Simulation summary

We ran DFT-r2SCAN on TiTaWRu [P4mm] and found that its real part of the dielectric function at 633 nm is 1.2 and its imaginary part of the dielectric function at 633 nm is 29. When YScPd$_{4}$Ga$_{2}$ [P-6m2] is calculated with DFT-r2SCAN, the real part of the dielectric function at 633 nm is -3.3 and the imaginary part of the dielectric function at 633 nm is 9.1. We ran DFT-r2SCAN on YSc$_{2}$B$_{6}$ [P6/mmm] and found that its real part of the dielectric function at 633 nm is 7.2 and its imaginary part of the dielectric function at 633 nm is 8.3. When Hf3Ni2AuZn3 [P-62m] is calculated with DFT-r2SCAN, the real part of the dielectric function at 633 nm is 15 and the imaginary part of the dielectric function at 633 nm is 26. When Y3Au7Si4 [C2/m] is calculated with DFT-r2SCAN, the real part of the dielectric function at 633 nm is 3.0 and the imaginary part of the dielectric function at 633 nm is 23. We ran DFT-r2SCAN on SrPdAuGe2 [I-4m2] and found that its real part of the dielectric function at 633 nm is -0.92 and its imaginary part of the dielectric function at 633 nm is 9.8. When Rh5PdAl6 [Immm] is calculated with DFT-r2SCAN, the real part of the dielectric function at 633 nm is -1.9 and the imaginary part of the dielectric function at 633 nm is 12. When TaW$_{3}$ [R-3m] is calculated with DFT-r2SCAN, the real part of the dielectric function at 633 nm is -3.1 and the imaginary part of the dielectric function at 633 nm is 25. We ran DFT-r2SCAN on CaMg$_{9}$Ga$_{3}$ [C2/m] and found that its real part of the dielectric function at 633 nm is -23 and its imaginary part of the dielectric function at 633 nm is 20. We ran DFT-r2SCAN on Ni$_{4}$ZnSi [C2/m] and found that its real part of the dielectric function at 633 nm is -7.4 and its imaginary part of the dielectric function at 633 nm is 13. When HfTa$_{5}$Mn$_{4}$ [P4/mmm] is calculated with DFT-r2SCAN, the real part of the dielectric function at 633 nm is 12 and the imaginary part of the dielectric function at 633 nm is 32. We ran DFT-r2SCAN on La$_{2}$Au$_{3}$Zn$_{4}$Al [P-4m2] and found that its real part of the dielectric function at 633 nm is -7.1 and its imaginary part of the dielectric function at 633 nm is 13. We ran DFT-r2SCAN on MgHf$_{2}$Pt$_{3}$ [Imma] and found that its real part of the dielectric function at 633 nm is -4.9 and its imaginary part of the dielectric function at 633 nm is 9.3. We ran DFT-r2SCAN on Pd$_{2}$Ag$_{2}$Au$_{7}$ [Immm] and found that its real part of the dielectric function at 633 nm is -7.0 and its imaginary part of the dielectric function at 633 nm is 17. We ran DFT-r2SCAN on YPt$_{4}$Ga$_{2}$Al [R-3m] and found that its real part of the dielectric function at 633 nm is -8.8 and its imaginary part of the dielectric function at 633 nm is 19. We ran DFT-r2SCAN on NbPt$_{2}$Cu [Pmmn] and found that its real part of the dielectric function at 633 nm is 10 and its imaginary part of the dielectric function at 633 nm is 28. When Rh$_{6}$In$_{5}$Al [Cmmm] is calculated with DFT-r2SCAN, the real part of the dielectric function at 633 nm is 1.3 and the imaginary part of the dielectric function at 633 nm is 17. When Ca$_{2}$LaPt$_{9}$ [R-3m] is calculated with DFT-r2SCAN, the real part of the dielectric function at 633 nm is -8.1 and the imaginary part of the dielectric function at 633 nm is 24. When Mn5Ir [Cmmm] is calculated with DFT-r2SCAN, the real part of the dielectric function at 633 nm is 8.3 and the imaginary part of the dielectric function at 633 nm is 27. We ran DFT-r2SCAN on Y$_{4}$PdZn$_{2}$Al [R-3m] and found that its real part of the dielectric function at 633 nm is 1.1 and its imaginary part of the dielectric function at 633 nm is 16. We ran DFT-r2SCAN on Ti$_{3}$Ru$_{4}$Zn [P4/mmm] and found that its real part of the dielectric function at 633 nm is 19 and its imaginary part of the dielectric function at 633 nm is 28. We ran DFT-r2SCAN on MnCoAl2 [P4/mmm] and found that its real part of the dielectric function at 633 nm is 6.4 and its imaginary part of the dielectric function at 633 nm is 18. When Zr6AuIn [P4/mmm] is calculated with DFT-r2SCAN, the real part of the dielectric function at 633 nm is -11 and the imaginary part of the dielectric function at 633 nm is 19. When Zr$_{3}$Pd$_{3}$Zn$_{2}$Al [Amm2] is calculated with DFT-r2SCAN, the real part of the dielectric function at 633 nm is -2.4 and the imaginary part of the dielectric function at 633 nm is 27.